First-principles data

Crystal & Case & Method & Remark & E(+1/0) − E_V, with E_V of In0.5Ga0.5As [eV] \\
\hline
V_As carrying 2 extra F atoms near the Al2O3 interface with cation-terminated In0.5Ga0.5As(001) & 2.0 Å into the In0.5Ga0.5As from interface 1, the upper cation-terminated (001) face of In0.5Ga0.5As against Al2O3 & TASK & one site in one model; one charge is only metastable; the same calculation in HSE06 missed its lab check & 1.21 \\